Calculated properties

Compound  Symmetry  System  Method  Computed electronic band gap [eV]  experimental value
Sr2Ga2Bi  No. 65  -  MS0  0.0  -
SrZrWO6  No. 149  -  TASK  4.6  -
Ca3LaTe4  No. 65  fixed Ca3LaSe4 cell  PBEsol  0.0  -
La2GeI2  No. 166  external pressure of 6 GPa  LDA  0.0  -
NbCoGe  Pnma  on the lattice of MnCoGe  N12  0.0  -
Ti2W3Ni  C2  at 8 GPa  HSE06  0.0  -
WPt7  No. 225  -  PBEsol  0.0  -
C13H12N2O2  No. 2  -  GW (G₀W₀@r²SCAN)  5.2  -
Mo2Ag3Co3  No. 38  -  WC  0.0  -
Pd2CuGa  No. 123  +1.6% biaxial strain parallel to (001)  HISS  0.0  -
tetragonal TiIr  -  under uniaxial strain of -1.6% in the [110] direction  HSE06  0.0  unstrained TiIr (phase not stated): band gap 0 eV (a metal, no gap)
Al2NP  No. 160  +0.8% biaxial strain parallel to (10-10)  PBEsol+D3  0.0  -